La13Zn2 [P-1], Cd substituting for Zn, 1 in 4
functional: DFT (r2SCAN)
N(E) within ~0.4 eV of EF: 1.299 states/eV per atom

WMo3Se5Te3 [Pm], Bi substituting for Te (site 2 of 3), 1 in 6
functional: rVV10
computed widest gap in the density of states around EF: 0.609 eV
computed energy separation between the highest filled and lowest empty states: 0.000 eV

HgZn₂S₃(110) [P2₁], t_film = 11.4 Å
functional: hybrid DFT (HSE06)
computed band-gap energy: 2.60 eV

Zr₃Ti₃SiAs₂ [P6̄2m]
functional: MACE-MPA-0 (machine-learned potential)
single-crystal elastic constant C44: 104.8 GPa
Poisson's ratio (Voigt–Reuss–Hill average): 0.260
speed of sound (longitudinal, polycrystalline): 6.423 km s⁻¹
transverse sound velocity vt of the polycrystalline aggregate: 3.656 km s⁻¹
Debye temperature derived from elastic moduli: 465.7 K

lithium titanium pyrophosphate (LiTiP₂O₇) [P2₁], neutral oxygen vacancy (site 6 of 7), periodic cell with 44 atoms
functional: DFT-PBEsol
total spin moment ms of the cell: 4 Bohr magnetons
highest spin moment of any atom: 0.744 Bohr magnetons

NbTa8 [I4/mmm]
functional: hybrid DFT (HSE06)
computed band-gap energy: 0.00 eV

Y₈CoIr₃Pd₂ [Pm]
functional: PET-OMat-S (machine-learned potential)
formation energy: -0.70 eV per atom

MnRuSe₂ [P4̄m2], nanosheet, 1 ML
functional: HSE06+D3(BJ)
remark: doubtful
magnetization M: 0.37 μB/atom

LiLa₂FeO₆ [R3̄], lead substituting for iron, 1 out of 4
functional: DFT-PBEsol
remark: not the ground state
total spin moment ms of the cell: 10 Bohr magnetons
highest spin moment of any atom: 2.219 Bohr magnetons

Sr2OsO6 [P-3], neutral O interstitial, 27-atom cell, from the pure elements
functional: DFT-PBEsol
defect formation enthalpy ΔHf: 1.21 eV

In3P2Sb [Cm]
functional: DFT (r2SCAN)
atomic volume: 28.6 Å3/atom

Cr₅Al(101) [P4/mmm], t_film = 8.2 Å
functional: DFT (r2SCAN)
remark: doubtful
magnetization M: 0.61 μB/atom

Ti3Cu [P4/mmm], (110) surface, 8.1 Å film
functional: SOGGA
remark: doubtful: it includes the strain energy of another functional's geometry
surface energy γ: 2.12 J/m2

PtCuAl, (110)-oriented slab, ca. 8 Å thick, outermost copper exchanged for nickel
functional: hybrid DFT (HSE06)
remark: doubtful
N(E) within ~0.2 eV of EF: 0.478 states/eV per atom

BaBi₂O₄ [R3̄m]
functional: HSE06+D3
computed minimum vertical band gap: 3.760 eV

TiZn(101) [P4/mmm], t_film = 9.0 Å
functional: DFT-PBEsol
work function Φ: 4.42 eV